Calculated properties

compound & symmetry & method & wavelength (dip in reflectance) [nm] & reflectance (dip in reflectance) [%] \\
\hline
Cu2PdAsSe4 & I-4 & DFT (r2SCAN) & 670 & 29 \\